DFT results

formula	symmetry	system	functional	remark	result
a-In-Ga-O (cation ratio In:Ga = 1:1)	-	O atom (neighbours Ga at 1.84 Å (which has 4 O), Ga at 1.88 Å (4 O), In at 2.08 Å (5 O); 3.06 Å from the defect) at interstitial H (charge -1; as H on metal; nearest metals In at 1.7 Å, In at 2.0 Å, Ga at 3.2 Å, Ga at 3.5 Å and In at 3.5 Å)	r²SCAN	such values missed their lab check; a learned potential made the glass; usually not the lowest form at this charge; includes a lasting rearrangement of the glass	¹⁷O quadrupole coupling C_Q (eQV_zz/h) 5.82 MHz; quadrupole asymmetry parameter η 0.26
YAl3N4	Cm	Zr on Y's site, an ordered alloy, with the pure elements as reservoirs	r2SCAN with HSE06 band edges	not checked against measurements	defect formation enthalpy with the Fermi energy at midgap -1.35 eV; q minimizing the formation energy E_f(q) at E_F = E_g/2 above the VBM 1 e
Ga2O3 (amorphous)	-	O atom (bonded to 3 Ga at 1.87 to 1.94 Å), melt-quench model no. 3, without defects	r2SCAN with semicore states	such values missed their lab check; a learned potential made the glass	¹⁷O quadrupole coupling C_Q (eQV_zz/h) 6.70 MHz
the reaction TaNBr2* + H* → TaNBr* + HBr* on N-terminated ε-TaN(10-11)	-	-	harmonic transition-state theory on r2SCAN+rVV10//rev-vdW-DF2	the same calculation in rev-vdW-DF2 missed its lab check on barriers; only an estimate, as no saddle converged	log10(k_f/s⁻¹) at 200 °C, per site at unit coverages -16.0; log10(k_f/s⁻¹) at 300 °C, per site at unit coverages -10.7; log10(k_f/s⁻¹) at 400 °C, per site at unit coverages -7.0